Computed values

WC run on Ir3Pt [Pm-3m] finished: computed band gap = 0.00 eV
LDA run on ReMoS2Te2 [P3m1] finished: density of electronic states g(E) within roughly 0.2 eV on either side of the Fermi level = 0.428 states/eV per atom
optB88-vdW run on NiPdFe₆ [P4/mmm] finished: net magnetic moment μ = 2.08 μ_B/atom
PBEsol run on Ni₃Pd₃FeMn [P4̄m2], biaxially strained by -2.4% in the (100) plane, cell otherwise fixed finished: density of electronic states g(E) within roughly 0.2 eV on either side of the Fermi level = 0.672 states/eV per atom, spin polarization ratio near the Fermi energy = -35.02 %, maximum atom-resolved spin moment = 3.571 μ_B, avg. in-plane stress (+ = tension) = -11.81 GPa